Task: estimate the r²SCAN result for a Ga atom (bonded to 4 O at 1.82 to 1.87 Å) (the higher in coupling of 2 such) in InGaZnO₄ in a low-density amorphous state at 5.53 g/cm³ (defect-free, quenched sample 8) (remark: such values missed their lab check; a learned potential made the glass).
Answer: ⁷¹Ga quadrupole coupling constant (C_Q) 14.9 MHz and asymmetry η_Q of the quadrupole coupling tensor 0.58

Q: What does HSE06 on r²SCAN geometries give for a Ga atom (bonded to 4 O at 1.87 to 1.91 Å) in amorphous Ga₂O₃ (defect-free, quenched sample 4) (remark: such values missed their lab check; a learned potential made the glass)?
A: The ⁷¹Ga quadrupole coupling constant (C_Q) is -18.3 MHz.